With r2SCAN meta-GGA, we obtain for a 2D slab of BAs (boron arsenide) (remark: without LO-TO splitting) a highest phonon wavenumber at q = 0 (without LO–TO splitting) of 841 cm-1.